| Compound | Space group | Functional | Density [g/cm³] | Energy above competing phases [meV/atom] | Cohesive energy [eV/atom] | States at Fermi level [per eV per atom] |
|---|---|---|---|---|---|---|
| GeMo2N4 | No. 62 | r2SCAN | 7.04 | 16 | 5.31 | 0.13 |